Simulation summary

Within PBE, phosphorus substituting for sulfur (P(S)) (next to 3 Cd and 1 Mg) in MgCd₂S₂Se in Cm (under -2.4% of biaxial strain in the (11-20) plane (on the ordered crystal's own axes), 1 in 8) (remark: doubtful: the moment doesn't fit the electron count, so bands are partly filled on this k-mesh) is found to have a total magnetic moment per cell of 0.775 μB and a largest on-site spin moment of 0.317 μB.

B4AlSb3As2 in Imm2 was studied in PET-OMAD-S (machine-learned potential), where its heat of formation equals 0.23 eV/atom.

A neutral gallium monovacancy (V(Ga)) in normal spinel cobalt gallate (28-atom cell) was studied in revPBE, where its calculated highest occupied to lowest unoccupied eigenvalue gap equals 0.000 eV.

Within r2SCAN, In₂GaAlSe₄S₂ in P1 is found to have a heat of formation of -0.72 eV/atom.

A neutral oxygen monovacancy (v(O)) (next to 1 Nb and 2 V) in NbVO₄ in I4₁md (36-atom cell) was studied in r2SCAN, where its density of states N(E) averaged over approximately EF ± 0.4 eV equals 0.259 states/eV per atom, its spin polarization ratio near the Fermi energy equals 73.99 %, its total magnetic moment per cell equals 12 μB and its largest on-site spin moment equals 1.514 μB.

Within r2SCAN, arsenic substituting for sulfur (As(S)) in Sn₂S₃Te in R-3m (1 in 12) (remark: doubtful: it includes the strain energy of another functional's geometry) is found to have an energy of substitution of 1.78 eV.

Within PBEsol, a neutral W vacancy (site 2 of 2) in a sheet of NbW2S3Se3 (27-atom cell) is found to have a density of states N(E) averaged over approximately EF ± 0.4 eV of 0.452 states/eV per atom.

Within revTPSS, a (100)-oriented surface of In₄GaPAs₄ in I-4m2 (8.4 Å film) is found to have a conduction band minimum below the vacuum level of 3.91 eV.